Calculated properties

r²SCAN predicts that CuI in F-43m (in shear on (111) along [-1-12], other stresses relaxed) has a volume change (at 21% shear strain) of -0.5 %, a volume change (at 24.5% shear strain) of -0.5 %, a volume change (at 28% shear strain) of -0.3 %, a volume change (at 29.8% shear strain) of 0.0 % and a volume change (at 31.5% shear strain) of 0.7 %. rev-vdW-DF2//r²SCAN+rVV10 gives the etch step *OH + *OH → *O + H2O(g) (H2O forming from OH and a neighbouring OH; once the site has reacted with 2 HBr) on clean NiO(100) (1.38 nm² supercell) (remark: not checked against measurements; no Hubbard U; the initial surface may have a lower form) a reaction energy (to the adsorbed products, before desorption) of 0.83 eV.